Computed values

Zr2In (space group C2/m) by v2-sregTM => average DOS within approximately ±0.2 eV of the Fermi level 0.641 states/eV per atom